Computed values

At the PBEsol level, Zr at the Nb position (ZrNb) in cubic RhNb3 (No. 223) (1-in-24 replacement) shows a density of states N(E) averaged over approximately EF ± 0.4 eV of 0.891 states/eV per atom.
According to r2SCAN, P at the Te position (PTe) in orthorhombic InTeS (No. 63) (1-in-12 replacement) has a density of states N(E) averaged over approximately EF ± 0.4 eV of 0.153 states/eV per atom.
At the PBEsol level, a neutral Ta vacancy (site 3 of 3) in Ta3NbV2C3 (Cm) (27-atom cell) shows a density of states N(E) averaged over approximately EF ± 0.4 eV of 0.555 states/eV per atom.
At the N12 level, neutral C at an interstitial site (C_i) in orthorhombic CoMo5Ta6 (No. 71) (24-atom supercell) shows a density of states N(E) averaged over approximately EF ± 0.4 eV of 0.646 states/eV per atom.
According to BLYP, a neutral Sc monovacancy (VSc) (8-fold site) in rhombohedral ZnCuRh2Sc4 (No. 166) (32-atom supercell) has a density of states N(E) averaged over approximately EF ± 0.4 eV of 0.696 states/eV per atom.
At the HISS level, Bi at the As position (BiAs) in tetragonal Cu3AsSe4 (No. 121) (1-in-4 replacement) shows a density of states N(E) averaged over approximately EF ± 0.4 eV of 0.036 states/eV per atom.
According to HSE06, orthorhombic AlAuLa (No. 44) has a density of states N(E) averaged over approximately EF ± 0.4 eV of 0.466 states/eV per atom.
According to HSE06, Cu at the Au position (CuAu) (site 1 of 2) in tetragonal Au4LaBa (No. 119) (1-in-20 replacement) has a density of states N(E) averaged over approximately EF ± 0.4 eV of 0.439 states/eV per atom.
According to LDA, N at the O position (NO) (site 1 of 3) in monoclinic Al3Ga2O8 (No. 12) (1-in-16 replacement) has a density of states N(E) averaged over approximately EF ± 0.4 eV of 0.462 states/eV per atom.
At the HSE06 level, a neutral Si monovacancy (VSi) (site 2 of 7) in monoclinic SnSi7C2 (No. 8) (30-atom supercell) shows a density of states N(E) averaged over approximately EF ± 0.4 eV of 0.045 states/eV per atom.
According to HISS, a neutral Ir vacancy (next to 10 Ir and 2 Mo) in MoIr7 (Fm-3m) (32-atom cell) has a density of states N(E) averaged over approximately EF ± 0.4 eV of 0.558 states/eV per atom.
According to HISS, trigonal Rh2SrO6 (No. 162) has a density of states N(E) averaged over approximately EF ± 0.4 eV of 0.187 states/eV per atom, a DOS spin polarization near EF of -100 % and a largest on-site spin moment of 0.908 μB.
According to PBEsol, Cd at the Al position (CdAl) in tetragonal Al2GaHf (No. 139) (1-in-18 replacement) has a density of states N(E) averaged over approximately EF ± 0.4 eV of 0.335 states/eV per atom.
At the HISS level, orthorhombic AlHf3N (No. 63) shows a density of states N(E) averaged over approximately EF ± 0.4 eV of 0.368 states/eV per atom.
At the SG4 level, monoclinic TaTi2 (No. 11) shows a density of states N(E) averaged over approximately EF ± 0.4 eV of 1.436 states/eV per atom.
At the optB88-vdW level, Hf substituting for Ti in TiPdGe (P-62m) (16.7% Hf) shows a density of states N(E) averaged over approximately EF ± 0.4 eV of 0.608 states/eV per atom.
According to vdW-DF-cx, trigonal Pt2SrBa3O9 (No. 164) has a density of states N(E) averaged over approximately EF ± 0.4 eV of 0.639 states/eV per atom.
According to SOGGA11, a neutral In vacancy in Sc2NiIn (P4/mmm) (32-atom cell) has a density of states N(E) averaged over approximately EF ± 0.4 eV of 0.724 states/eV per atom.
According to optPBE-vdW, a neutral In-on-Au antisite in Au2Cu3InSn6 (R-3) (24-atom cell) has a density of states N(E) averaged over approximately EF ± 0.4 eV of 0.395 states/eV per atom.
At the rMS-RPBEl level, Sn at the Al position (SnAl) in triclinic Al2Au5 (No. 2) (1-in-8 replacement) shows a density of states N(E) averaged over approximately EF ± 0.4 eV of 0.258 states/eV per atom.
At the r2SCAN level, a neutral Ni vacancy (site 2 of 2) in CoNi2CuAl4 (P4mm) (32-atom cell) shows a density of states N(E) averaged over approximately EF ± 0.4 eV of 0.309 states/eV per atom, a DOS spin polarization near EF of 6.08 %, a net magnetic moment of the simulation cell (spin only) of 2.738 μB and a largest on-site spin moment of 0.846 μB.
At the HSE06 level, Co at the Fe position (CoFe) in tetragonal ZnFe2Hf2 (No. 127) (1-in-12 replacement) shows a density of states N(E) averaged over approximately EF ± 0.4 eV of 0.503 states/eV per atom, a DOS spin polarization near EF of 10.56 % and a largest on-site spin moment of 2.502 μB.
According to optB88-vdW, triclinic Ti2ZrHf3N6 (No. 1) has a density of states N(E) averaged over approximately EF ± 0.4 eV of 0.360 states/eV per atom.
According to PBEsol, Na at the Ca position (NaCa) (site 2 of 3) in trigonal Ag3MgCa2 (No. 164) (1-in-12 replacement) has a density of states N(E) averaged over approximately EF ± 0.4 eV of 0.501 states/eV per atom.